Simulation summary

## NaHg<sub>2</sub>GaTe<sub>4</sub> (space group I-42m)
revM06 results
computed lowest direct band-gap energy E<sub>dir</sub>: 2.134 eV